| Compound | Case | Theory | Remark | Result |
|---|---|---|---|---|
| vacuum-separated ZrO2 (001) slab containing 6 cation layers and constructed from the monoclinic structure (space group P21/c) | peroxide-type oxygen adsorption on both sides, 2 O per side per 27 Å² cell | r2SCAN+rVV10 | not checked against measurements | mean bond length of peroxide O bound to 2 cations (at the surface) 2.15 Å; mean Bader charge of peroxide O bound to 2 cations (at the surface) -0.69 e |
| vacuum-separated Hf0.5Zr0.5O2 (100) slab containing 6 cation layers and constructed from the monoclinic structure (space group P21/c) | Hf and Zr occupying alternate planes, O adatoms in a peroxide configuration, 1 per side per 27 Å² surface cell | r2SCAN+rVV10 | not checked against measurements | mean bond length of peroxide O bound to 2 cations (at the face with the higher vacuum level) 2.16 Å; mean Bader charge of peroxide O bound to 2 cations (at the face with the higher vacuum level) -0.69 e |